Calculated properties

When a neutral Cu antisite on the Zn site (site 1 of 3) in Y2Cu3Zn4Al (P-4m2) (40-site supercell) is calculated with SOGGA, the density of states N(E) averaged over approximately EF ± 0.4 eV is 0.550 states/eV per atom.

When a Ge-for-As substitution in B3As2Sb (I-4m2) (site fraction 1/10) is calculated with HSE06 (remark: doubtful: it includes the strain energy of another functional's geometry), the substitution energy E_sub is 1.22 eV.

We ran r2SCAN on B substituting for Si (site 3 of 5) in Ta3Si5C8 (Pm) (1 in 10) and found that its density of states N(E) averaged over approximately EF ± 0.4 eV is 0.321 states/eV per atom.

When CsCuZnSe2 (Cmme) is calculated with r²SCANh, the computed maximum bandgap in the neighbourhood of the Fermi energy is 3.077 eV and the computed gap between the highest occupied and lowest unoccupied levels is 3.077 eV.

When a (100)-oriented surface of HfNb6Mo2 (C2/m) (9.8 Å thick film) is calculated with r²SCAN+SOC (remark: doubtful: it includes the strain energy of another functional's geometry), the surface energy σ is 2.91 J m-2.

We ran optB86b-vdW on Sn substituting for Al (site 6 of 7) in Al7P5As2 (Cm) (1 in 21) (remark: doubtful: it includes the strain energy of another functional's geometry) and found that its substitution energy E_sub is 2.03 eV.

We ran PBEsol+D3(BJ) on a (100)-oriented surface of LaAu2GaSi (P4/nmm) (10.8 Å thick film) and found that its density of states N(E) averaged over approximately EF ± 0.2 eV is 0.498 states/eV per atom.

When a (001)-oriented surface of CrRh2Te4 (C2/m) (11.8 Å thick film) is calculated with PBEsol, the work function Φ is 4.77 eV.